* LiMnP3O9 in No. 19: r2SCAN+U and HSE06 largest shear thickness coupling k2 0.4 %, largest clamped film e31f 0.11 C/m², largest harvesting figure 0.24 GPa
* ScGaMoO6 in No. 102: r²SCAN largest shear thickness coupling k2 4.7 %, largest clamped film e31f 1.57 C/m², largest harvesting figure 6.1 GPa
* MgSiP2 in No. 33: r²SCAN largest shear thickness coupling k2 1.4 %, largest clamped film e31f 0.35 C/m², largest harvesting figure 1.3 GPa
* YBiSe3 in No. 160: r2SCAN+rVV10 and r2SCAN largest shear thickness coupling k2 4.1 %, largest clamped film e31f 0.67 C/m², largest harvesting figure 1.4 GPa
* BeCdSn2As4 in No. 121: r2SCAN+rVV10 and r2SCAN largest shear thickness coupling k2 0.0 %, largest clamped film e31f 0.09 C/m², largest harvesting figure 0.1 GPa
* Zn2NF in No. 122: r²SCAN largest shear thickness coupling k2 0.2 %, largest clamped film e31f 0.14 C/m², largest harvesting figure 0.19 GPa
* Cd2Sn2SbP3 in No. 5: r2SCAN+rVV10 and r2SCAN largest shear thickness coupling k2 0.1 %, largest clamped film e31f 0.10 C/m², largest harvesting figure 0.1 GPa
* Cu3VSe2S2 in No. 35: r²SCAN largest shear thickness coupling k2 1.3 %, largest clamped film e31f 0.17 C/m², largest harvesting figure 0.4 GPa
* NdPdBi in No. 216: r2SCAN+rVV10 and r2SCAN largest shear thickness coupling k2 1.0 %, largest clamped film e31f 0.34 C/m², largest harvesting figure 0.58 GPa
* BaBi3Fe3TiO12 in No. 146: r2SCAN+U and HSE06 largest shear thickness coupling k2 47.0 %, largest clamped film e31f 4.78 C/m², largest harvesting figure 27.9 GPa
* TaRhGe in No. 216: r²SCAN largest shear thickness coupling k2 0.0 %, largest clamped film e31f 0.03 C/m², largest harvesting figure 0 GPa
* Ag2CuAsO4 in P1: r²SCAN largest shear thickness coupling k2 7.1 %, largest clamped film e31f 0.80 C/m², largest harvesting figure 5.8 GPa
* brownmillerite Sr2In2O5: r²SCAN largest shear thickness coupling k2 7.7 %, largest clamped film e31f 1.11 C/m², largest harvesting figure 8.6 GPa
* BaAlRuO6 in No. 149: r2SCAN and HSE06 largest shear thickness coupling k2 0.8 %, largest clamped film e31f 0.38 C/m², largest harvesting figure 1.1 GPa
* MgCdZn2O4 in No. 121: r²SCAN largest shear thickness coupling k2 15.4 %, largest clamped film e31f 0.95 C/m², largest harvesting figure 11.3 GPa
* C4H4Li2O6 in Cc: r2SCAN+rVV10 and r2SCAN largest shear thickness coupling k2 3.5 %, largest clamped film e31f 0.30 C/m², largest harvesting figure 2.4 GPa
* BaCu2SnS4 in No. 152: r²SCAN largest shear thickness coupling k2 0.6 %, largest clamped film e31f 0.20 C/m², largest harvesting figure 0.37 GPa
* MgBeS2 in No. 122: r²SCAN largest shear thickness coupling k2 1.3 %, largest clamped film e31f 0.30 C/m², largest harvesting figure 1.4 GPa
* NaLa(CO3)2 in No. 26: r²SCAN largest shear thickness coupling k2 0.5 %, largest clamped film e31f 0.21 C/m², largest harvesting figure 0.66 GPa
* ZnSe in No. 160: r²SCAN largest shear thickness coupling k2 0.1 %, largest clamped film e31f 0.06 C/m², largest harvesting figure 0.04 GPa
* In2SbP in No. 122: r2SCAN+rVV10 and r2SCAN largest shear thickness coupling k2 0.1 %, largest clamped film e31f 0.09 C/m², largest harvesting figure 0.1 GPa
* CdZnSi2As4 in No. 82: r²SCAN largest shear thickness coupling k2 0.1 %, largest clamped film e31f 0.15 C/m², largest harvesting figure 0.2 GPa
* Mg2AsN3 in No. 36: r²SCAN largest shear thickness coupling k2 17.2 %, largest clamped film e31f 1.57 C/m², largest harvesting figure 22.1 GPa
* ZnIn2TiO6 in No. 146: r²SCAN largest shear thickness coupling k2 21.6 %, largest clamped film e31f 1.92 C/m², largest harvesting figure 20.1 GPa